SevenNet-0 (machine-learned potential) run on La3Pt3Ge (P-1), Zn substituting for Ge, 1 in 4 finished: substitution energy = 0.4 eV